First-principles data

formula; symmetry; theory; remark; result; measured
Ca4HfO6; R-3c; HSE06 hybrid DFT; -; lattice contribution to the thermal conductivity at 300 K, maximum over all directions (Boltzmann transport, HSE06) 3.17 W/m·K; -
copper cadmium tin sulfide (Cu2CdSnS4); Pmn21; r2SCAN+rVV10; -; total magnetic moment per atom 0.00 μ_B/atom; -
Pb2WO5; P21/c; AMSET (on r2SCAN's bands); -; "electron mobility in the photodiode 2.7 cm2/V·s; photodiode hole mobility μh 4.0 cm2/V·s"; -
Hf2In4C5; R-3m; r2SCAN meta-GGA; -; "density 8.76 g/cm^3; energy above the convex hull of competing phases 710 meV/atom; cohesive energy per atom 5.18 eV atom⁻¹; total density of states (TDOS) at EF 0.14 per eV per atom"; -
calcite-type gallium borate; -; r2SCAN meta-GGA; -; "lowest zone-centre optical mode frequency 223 cm^-1; maximum phonon frequency ω_max at the Gamma point (no NAC) 1251 cm^-1"; -
SbSiTe3; R-3; r2SCAN's bands fitted to HSE06's (with spin-orbit coupling); -; bandgap of the input band structure (HSE06 with SOC) 0.66 eV; -
NaErTi2O6; Pmc21; r2SCAN+rVV10; without LO-TO splitting; highest optical phonon frequency at Γ 825 cm^-1; -
zirconium pentatelluride (ZrTe5); Cmcm; rev-vdW-DF2; -; "density 6.02 g/cm^3; energy above the convex hull of competing phases -6 meV/atom; total density of states (TDOS) at EF 0.06 per eV per atom"; density = 6.102 g/cm³ (X-ray lattice constants)
Bi3Se4Br; C2/m; AMSET without the carriers' screening of phonons (r2SCAN's bands fitted to HSE06's, with spin-orbit coupling); -; "POP share of the total hole scattering rate at 600 K (pure crystal) 95 %; best-to-worst-axis S²σ ratio at 600 K from AMSET, at the hole concentration that maximises the best-axis S²σ 8.9; p-type PF_max (AMSET, best axis, 600 K) 7.3 μW/(cm K²); hole conductivity σp from AMSET (10¹⁹ holes/cm³, 600 K) 6 S/cm; hole drift mobility μ computed using AMSET at a carrier density of 10¹⁹ cm⁻³ and 600 K 4 cm2/V·s"; -
Ca4SbBr5; C2/m; r2SCAN+rVV10; -; "density 3.48 g/cm^3; energy above the convex hull of competing phases 15 meV/atom; cohesive energy per atom 3.94 eV atom⁻¹"; -
Na2ZrS3; C2/m; r2SCAN meta-GGA; -; r2SCAN high-frequency relative permittivity 5.54; -
yttrium oxyselenide (Y2O2Se); P-3m1; full matrix elements in PBEsol, on HSE06's bands; -; "full-matrix-element electron mobility 51 cm2/V·s; hole mobility μh (full matrix elements) 32 cm2/V·s"; -